Simulation summary

Within r²SCAN+rVV10, CH2F2 adsorbed on the bare (110) facet of W (coverage 0.88 × 10¹⁴ cm⁻², molecular state) is found to have a shortest F_ads–W_surf bond distance of 2.54 Å, a largest Δr(C–F) upon adsorption of 0.030 Å and a largest Δr(C–H) upon adsorption of -0.003 Å.